Calculated properties

[Fe(C3H4N2)(OH)(H2O)4]²⁺(aq), octahedral, sextet, ligand bound by 1 ring N, protonated at ring N; ligand, in any protonation state: pyrazole by ωB97M-V/SMD//B3LYP-D4 with no outer waters -> IAO charge on Fe 1.89 e, intrinsic atomic orbital charge on the pyrazole ligand 0.18 e, ⟨q_IAO⟩ of the H₂O ligands 0.12 e, IAO charge on the hydroxide ligand -0.55 e, max q_IAO(H) 0.446 e, spin population on Fe 4.29
[Fe(H2PO2)(H2O)5]²⁺(aq), octahedral, sextet, ligand bound by 1 O; ligand, in any protonation state: hypophosphite by ωB97M-V/SMD//B3LYP-D4 with no outer waters -> IAO charge on Fe 1.97 e, total IAO charge on coordinated H2PO2 -0.59 e, ⟨q_IAO⟩ of the H₂O ligands 0.12 e, max q_IAO(H) 0.454 e, spin population on Fe 4.37
aqueous [Fe(C5HF6O2)(H2O)4]²⁺, octahedral, sextet, ligand bound by 2 carbonyl O; ligand, in any protonation state: hexafluoroacetylacetonate by ωB97M-V/SMD//B3LYP-D4 with no outer waters -> IAO charge on Fe 1.97 e, intrinsic atomic orbital charge on the hexafluoroacetylacetonate ligand -0.57 e, ⟨q_IAO⟩ of the H₂O ligands 0.15 e, max q_IAO(H) 0.456 e, spin population on Fe 4.37
aqueous [Fe(C2H5O7P2)(OH)(H2O)3]⁻, octahedral, sextet, ligand bound by 2 phosphoryl O, protonated at alcohol O and phosphoryl O; ligand, in any protonation state: 1-hydroxyethane-1,1-diphosphonate by ωB97M-V/SMD//B3LYP-D4 with no outer waters -> IAO charge on Fe 1.89 e, intrinsic atomic orbital charge on the 1-hydroxyethane-1,1-diphosphonate ligand -2.44 e, ⟨q_IAO⟩ of the H₂O ligands 0.07 e, IAO charge on the hydroxide ligand -0.64 e, max q_IAO(H) 0.436 e, spin population on Fe 4.30